DFT results

- MnNi2 (I41/amd): r2SCAN (remark: the magnetic order is undecided) max. atomic moment 3.56 Bohr magnetons, saturation magnetization 1.65 T, abs((N_↑ − N_↓)/(N_↑ + N_↓)) at E$_F$ 35 %, E(lowest non-FM order) − E(FM) 2 meV per magnetic atom
- CuAlSiTe4 (I-4): r2SCAN+rVV10 magnetic moment per atom 0.0 μ_B/atom
- Rb$_2$BrClF$_8$ (Immm), (112) slab: r2SCAN E$_{surf}$ 0.1 J m⁻²
- NaHf$_2$SnB$_3$ (P$\bar{3}$m1): r2SCAN V/N 15 A^3/atom